Computed values

PET-OMat-S (machine-learned potential) run on Ca3YLu2Ni6 (Cmmm) (remark: without LO-TO splitting) finished: highest zone-center phonon frequency = 208 cm-1